First-principles data

Compound & Space group & Functional & Result \\
\hline
Nb4AlIn3Bi8O28 & P2/m & DFT-HSE06 & computed band gap with spin-orbit coupling 2.56 eV; density 8.00 g/cm³; energy above competing phases 68 meV/atom \\
Pt3Fe5 & P4/mmm & DFT-r2SCAN & density 13.36 g/cm³; energy above competing phases 19 meV/atom; cohesive energy 5.30 eV/atom; states at Fermi level 0.62 per eV per atom \\